Simulation summary

r2SCAN meta-GGA gives layered LiMoO$_2$ (R$\bar{3}$m) a theoretical energy band gap of 0.00 eV.